Simulation summary

Q: What does harmonic transition-state theory on r2SCAN+rVV10//rev-vdW-DF2 give for CH2C(O)CHCHCHCHCH* → CH2C(O)CHCHCH* + C2H2* on Mo(110) (remark: the same calculation in rev-vdW-DF2 missed its lab check on barriers)?
A: The log10 of the forward rate coefficient in s⁻¹ at 200 °C is 5.3, the log10 of the forward rate coefficient in s⁻¹ at 300 °C is 6.7, the log10 of the forward rate coefficient in s⁻¹ at 400 °C is 7.6 and the 300 °C reverse rate constant per site at unit coverages, log10(k/s⁻¹) is -3.0.

Q: What does harmonic transition-state theory on RPBE//rev-vdW-DF2 give for RuH(PF3)2* → RuH(PF3)* + PF3* on Ru(0001) (remark: a bond is so stretched that an adsorbate may be little more than its pieces; a ligand is bound by another atom than usual)?
A: The log10 of the forward rate coefficient in s⁻¹ at 200 °C is 12.7, the log10 of the forward rate coefficient in s⁻¹ at 300 °C is 12.8, the log10 of the forward rate coefficient in s⁻¹ at 400 °C is 12.8 and the 300 °C reverse rate constant per site at unit coverages, log10(k/s⁻¹) is 9.6.

Q: What does harmonic transition-state theory on RPBE//rev-vdW-DF2 give for the reaction H2O2* → 2 OH* on Rh(111) (remark: the saddle is mainly another motion than the bond's breaking)?
A: The log10 of the forward rate coefficient in s⁻¹ at 200 °C is 11.3, the log10 of the forward rate coefficient in s⁻¹ at 300 °C is 11.5, the log10 of the forward rate coefficient in s⁻¹ at 400 °C is 11.6, the 300 °C reverse rate constant per site at unit coverages, log10(k/s⁻¹) is -8.2 and the log10 of the reactive sticking coefficient at 300 °C is -3.6.